Computed values

## third transition state in the aqueous cleavage of the Si-N bond of Si(NHSiH3)(OSiH3)(OH)-NHSiH3 (a cluster model of silicon oxynitride) by water, 3 further explicit waters, in pure water, associative path; at this point: Si-N breaks
B3LYP-D4/C-PCM results
Si–N distance to the leaving group: 2.499 Å
magnitude of the imaginary frequency ν‡: 108 cm^-1

## Ti substituting for Si at the Σ11 (113)[1-10] symmetric tilt grain boundary in fluorite CoSi2, one solute atom per 0.94 nm²
DFT (PBEsol) results
remark: not checked against measurements; the fracture surfaces are metastable
Rice-Wang change in cleavage work per impurity atom (negative when embrittling), impurity at its minimum-energy site on either cleaved surface: -0.40 eV

## InGaZnO4 (amorphous, 6.9 surface OH per nm²), surface Ga atom (bonded to 3 O, and to F of the adsorbate; 1.4 Å below the adsorbate-free surface's top heavy atom) beside intact adsorbed BF3, adsorbed at an areal density of 0.86/nm²
PBEsol ΔSCF on r2SCAN+rVV10 geometries results
remark: its lab check passed, but had no case like this; one small patch, and a learned potential made the glass; the surface is metastable, as it has a lower form; partly dissociated, with a bond stretched by over 18%; its calibration, in a metal, may not carry over; a bond of the surface opens
Ga 2p3/2 XPS peak position on a binding-energy scale zeroed at the adsorbate-free surface's vacuum level and calibrated with one measured line: 1122.51 eV

## O2 on amorphous SiO2 with 2.1 trimethylsiloxy (OSiMe3) and 2.1 OH groups per nm², 0.69 intact molecules per nm²
HSE06-D3//r2SCAN+rVV10 results
remark: not checked against measurements; one small patch, and a learned potential made the glass; the surface is metastable, as it has a lower form; at best metastable, as a reacted form is lower in r2SCAN+rVV10
adsorption energy E_ads (negative = exothermic): -0.15 eV

## breaking of the Ge-O bond in a cluster model of GeO2, Ge(OH)3-OGe(OH)3, on reaction with HF2⁻ in the aqueous phase, 3 added explicit waters, c(etchant) = 1 mol/L, along the associative path
B3LYP-D4/C-PCM results
remark: this method missed its lab check
rise in G at 25 °C evaluated between the same two points as the ωB97M-V barrier: 27.9 kJ/mol

## an isolated pair of neutral Li and Ar atoms, lowest electronic state found, relative to the separate atoms
scalar-relativistic MP2 results
remark: not checked against measurements
interatomic potential at 2 Å: 0.548 eV
interatomic potential at 2.2 Å: 0.319 eV
interatomic potential at 2.4 Å: 0.218 eV
interatomic potential at 2.6 Å: 0.163 eV
interatomic potential at 2.8 Å: 0.126 eV
interatomic potential at 3 Å: 0.095 eV

## rutile polymorph of TiO2, (101) film strained 50% of the way to the lattice of MoO2, space group P1, the ideal rutile cell's axes, single domain at 0 K and fixed strain
r2SCAN+rVV10 with PBEsol's Born charges and ε∞ results
remark: this method missed its lab check; its symmetry isn't settled; r2SCAN+rVV10 missed a lab check of how strain shifts anatase's soft mode; undoped rutile TiO2 comes out much too soft
induced out-of-plane polarisation at a field of 1 MV/cm, in the softer sense: 30.90 μC/cm²
energy stored per unit volume at a through-thickness field of 1 MV/cm of the softer polarity: 17.38 J/cm³

## Al5Mo (space group No. 167), V_Al-V_Mo divacancy
RPBE + transition-state theory with r2SCAN vibrations results
remark: the same calculation in r2SCAN missed its lab check on diffusion in compounds; a lower path may exist
log10 of the basal-plane defect diffusion coefficient in cm²/s at 300 °C: -30.1

## amorphous MoO3 with 4.1 × 10¹⁴ OH/cm² (model of Mo native oxide), reaction O-[C6H11]* + MoCl5 → O-MoCl4* + [C6H11]Cl at a full inhibitor layer of 3-hexyne (bound by hexyne + H* → C6H11*; 2.7 per nm²), surface cell area 1.46 nm², p = 10 Pa
transition-state theory on optB88-vdW//r2SCAN+rVV10 results
remark: not checked against measurements; a structure isn't fully relaxed; from a constrained structure, not a true saddle; one patch of a glass that a learned potential made; with estimated vibrations
log10 of the rate constant from the adsorbed state in s⁻¹ at 400 °C: -9.0

## RhAl (space group No. 221), isolated [100] nanowire with a diameter of 1.46 nm, made, wire stoichiometry Al19Rh19, 38 atoms in the 1D unit cell
PBEsol on rescaled r2SCAN geometries results
remark: this method missed its lab check on elements' work functions
work function: 4.24 eV

## an O vacancy near the interface of amorphous HfO2 on amorphous Al2O3, 0.9 Å into the amorphous HfO2 from interface 1, total charge +2, reaction: H in the O vacancy + H on a nearby anion → the vacancy + H2
HSE06 hybrid DFT results
remark: one path at one site in one model; may include a change elsewhere in the stack; not checked against measurements
forward activation energy: 1.26 eV

## β-Si3N4(0001) with 6.0 F and 6.0 NH per nm², band of the antisymmetric Si-N stretch of NH bonded to two Si (mixed with the bend of NH bonded to two Si; motion of the slab's own bonds; 9 modes per cell), 1.5 nm² supercell
rev-vdW-DF2 results
average length of the stretching bonds: 1.703 Å

## ZrTi2O (space group No. 65), c < a < b setting
RPBE + Boltzmann transport with electron-phonon scattering results
remark: the same calculation in r2SCAN missed its lab check on Hall coefficients for a constant mean free path
295 K ordinary Hall coeff. (low field, B along a, − for electrons, + for holes): -0.783 ×10⁻¹⁰ m³/C
ordinary low-field Hall coefficient RH for B ∥ b at 295 K (negative for electrons): 1.84 ×10⁻¹⁰ m³/C
weak-field ordinary Hall constant at 295 K for a c-axis field (positive if hole-like): -3.02 ×10⁻¹⁰ m³/C
directionally averaged low-field Hall coefficient R0 at T = 295 K: -0.653 ×10⁻¹⁰ m³/C
lattice-scattering-limited Hall mobility at 295 K based on averages over directions: 1.9 cm² V⁻¹ s⁻¹

## HfO2 (amorphous, 6.7 surface OH per nm²), Al atom (bonded to 3 Cl, and to O of the surface) of intact adsorbed AlCl3, adsorbed at an areal density of 0.84/nm²
HSE06 ΔSCF on r2SCAN+rVV10 geometries results
remark: its lab check passed, but had no case like this; one small patch, and a learned potential made the glass; its calibration, in a metal, may not carry over; a bond of the surface opens
Al 2p3/2 XPS peak position on a binding-energy scale zeroed at the adsorbate-free surface's vacuum level and calibrated with one measured line: 79.50 eV

## anatase TiO2 co-doped with 1 La and 1 Ta on Ti sites per 16 formula units, relaxed to zero stress, lowest-energy configuration sampled, SG C2
r2SCAN+rVV10 results
remark: not checked against measurements
average Ti bond length: 1.933 Å
minimum first-shell bond length R_min of Ti: 1.713 Å
CN_eff(Ti): 5.6
maximum atomic displacement of Ti relative to its ideal position: 0.30 Å
average Ta bond length: 1.981 Å
minimum first-shell bond length R_min of Ta: 1.950 Å

## unmodified tungsten (110), ordered monolayer of the alcohol C12H26O (R-OH → RO* + ½ H2, R = dodecyl), 1-molecule cell, 4.72 molecules/nm²
BEEF-vdW on rev-vdW-DF2 geometries results
remark: not checked against measurements
reaction energy per molecule relative to the uncoated surface and gas-phase molecules (negative = favorable): -1.97 eV
bare-substrate work function: 5.07 eV

## wurtzite AlN in which Be replaces 4.17% of the cations and O replaces 4.17% of the anions, relaxed lattice parameters and positions (zero stress), one Al46Be2N46O2 SQS, no configurational averaging
r2SCAN+rVV10 results
average Born effective charge of Al perpendicular to the c axis: 2.53 e
mean transverse (Born) effective charge Z*T of Al for displacement and polarization along c: 2.68 e
average Born effective charge of Be perpendicular to the c axis: 1.70 e
mean transverse (Born) effective charge Z*T of Be for displacement and polarization along c: 1.93 e
average Born effective charge of N perpendicular to the c axis: -2.51 e
mean transverse (Born) effective charge Z*T of N for displacement and polarization along c: -2.66 e

## the reaction Ru(tmm)(CO)2* → Ru(tmm)(CO)* + CO* on Ru(10-11), tmm: trimethylenemethane
r2SCAN+rVV10//rev-vdW-DF2 results
remark: the same calculation in rev-vdW-DF2 missed its lab check
energy barrier for the surface reaction from the adsorbed initial state: 0.45 eV

## layered hexagonal (held flat) Al0.67Sc0.33N with La on 8.33% of the cation sites, clamped to the wurtzite phase's (0001) plane at 0% biaxial strain, one quasi-random Al28Sc16La4N48 cell
r2SCAN+rVV10 results
remark: not checked against measurements
energy relative to the wurtzite film: 306.1 meV per formula unit

## CO2 adsorbed on Si(100)-(2×1), with one H on each dimer atom, coverage 0.85 per nm², reacted: 1 of its O on 1 Si, its C on 1 Si, inserted into a surface bond, and in the surface 1 Si-Si bond opened
rev-vdW-DF2//r2SCAN+rVV10 results
remark: not checked against measurements; other products may be lower
energy of reactive adsorption from the gas phase, negative for exothermic adsorption: -0.29 eV

## gaseous IrF2(NH2)⁺, doublet, cation of: amidodifluoroiridium
ωB97M-V//ωB97X-D3(BJ) results
Eel(quartet) − Eel(doublet): 0.58 eV

## Hf0.5Zr0.5O2 with the monoclinic P21/c structure and 6.25% cationic substitution by Si, epitaxially strained to the (111) plane of the polar phase at -1% biaxial strain, in its own lowest-energy orientation, single Hf15Zr15Si2O64 SQS
DFT (PBEsol) results
remark: not checked against measurements; the monoclinic phase is strongly distorted
total energy difference with respect to the Pca2_1 ferroelectric film: -8.8 meV per formula unit

## amorphous Al2O3 with 7.2 OH per nm², reaction O-[C4H12NSi]* + Ru(EtCp)2 → O-Ru(EtCp)* + [C4H12NSi]EtCp (Ru(EtCp)2 = bis(ethylcyclopentadienyl)ruthenium) at a full inhibitor layer of bis(dimethylamino)dimethylsilane (bound by SiMe2(NMe2)2 + H* → SiC4H12N* + C2H7N; 1.8 per nm²), less one molecule per cell,, 1.11 nm² cell
HSE06-D3(BJ)//r2SCAN+rVV10 results
remark: not checked against measurements; a higher saddle may lie on the way; from a constrained structure, not a true saddle; one patch of a glass that a learned potential made; the slab has a lower form
TS energy relative to separated reactants: 3.30 eV
ΔE‡ (from the adsorbed state): 4.58 eV

## gaseous SeO2Br2, name: dibromodioxoselenium
PBE0-D3(BJ)//ωB97X-D3(BJ) results
remark: not checked against measurements; the ion is at best metastable
ionization energy (adiabatic): 10.88 eV

## ZrO2:(Ta,N) in the polar Pca2₁ phase, 6.25% cation-site Ta and 3.12% anion-site N, relaxed lattice parameters and positions (zero stress), one Zr30Ta2O62N2 SQS, no configurational averaging
r2SCAN+rVV10 results
remark: not checked against measurements
mean optical dielectric constant: 5.22

## C interstitial near SiO2 on polar-face 4H-SiC, Si face ((0001)) of 4H-SiC under SiO2, 0.5 Å into the 4H-SiC from interface 1, q = +2: bonded to 2 C + 1 Si, q = -2: bonded to 1 C + 3 Si
r2SCAN meta-GGA results
remark: one site in one model; one charge is only metastable; a lower state of another sort isn't counted; its depth differs with its charge; the same calculation in HSE06 missed its lab check
(-1/-2) charge transition level above the VBM of 4H-SiC: 2.83 eV

## bare Mo(110), F atom (bonded to Si, and to Mo of the surface; one of 3 alike) of intact adsorbed SiF4, coverage 0.89 per nm²
PBEsol ΔSCF on r2SCAN+rVV10 geometries results
remark: its lab check passed, but had no case like this; at best metastable, as a reacted form is lower
Fermi-referenced F 1s XPS binding energy calibrated to a single measured peak: 685.20 eV

## a free-standing (112) film of 8 cation layers cut from tetragonal (P42/nmc) Hf0.5Zr0.5O2, indexed on a 3.6 × 3.6 × 5.2 Å cell, Hf and Zr in alternate planes, 2×1 cell, bare
r2SCAN+rVV10 results
remark: not checked against measurements; it may have no barrier to the lower form; only metastable
separation of cation layers 1 and 2 (layer 1 outermost, mean of the two faces): 1.527 Å
separation of cation layers 2 and 3 (layer 1 outermost, mean of the two faces): 1.962 Å
separation of cation layers 3 and 4 (layer 1 outermost, mean of the two faces): 1.786 Å
separation of cation layers 4 and 5 (layer 1 outermost, mean of the two faces): 1.807 Å

## gaseous PBr, name: phosphorus monobromide
binary-encounter-Bethe (BEB) theory on Hartree-Fock orbitals with an ωB97M-V threshold results
remark: not checked against measurements
total electron-impact ionization cross section at 10 eV: 0.231 Å²
total electron-impact ionization cross section at 12 eV: 0.706 Å²
total electron-impact ionization cross section at 15 eV: 2.03 Å²
total electron-impact ionization cross section at 20 eV: 4.04 Å²
total electron-impact ionization cross section at 30 eV: 6.34 Å²
total electron-impact ionization cross section at 50 eV: 7.75 Å²

## reaction Pt(CH3)3Cp(g) + 5/2 SiH2Cl2(g) → PtSi(s) + CpH(g) + 3/2 SiCl2(g) + 3/2 C2H4(g) + 5/2 H2(g) + 2 HCl(g)
rev-vdW-DF2 results
remark: this method missed its lab check, putting depositions too far uphill
electronic energy of reaction: 2.36 eV
free energy of reaction, ΔGr, at 200 °C and a partial pressure of 1 bar for each gas: -1.14 eV
free energy of reaction, ΔGr, at 300 °C and a partial pressure of 1 bar for each gas: -1.77 eV
free energy of reaction, ΔGr, at 400 °C and a partial pressure of 1 bar for each gas: -2.41 eV

## Si(111) with an overlayer of SiO2 (model 2), mean line of the regular Si atoms inside the amorphous SiO2 in a stack
PBEsol ΔSCF on HSE06 geometries results
remark: one small model of the interface; the frozen core made Si's shifts 12% too large in test molecules; includes this model's interface dipole
core-level shift (CLS) of Si 2p from its mean binding energy at interior sites of the silicon layer: 3.75 eV

## self-trapped holes (a peroxide at charge +2) in amorphous In-Ga oxide (In:Ga = 1:5), on atoms within a few Å of an O site at the top of the valence band, originally bonded to Ga at 1.86 Å, In at 2.03 Å, In at 2.13 Å, Fermi level at the conduction band minimum, against the perfect film
HSE06 (relaxed in HSE06) results
remark: a learned potential made the glass; not checked against measurements, and a related check on crystals missed; one site in one model
E_form, charge state +2: 3.86 eV
E_form, charge state +1: 2.28 eV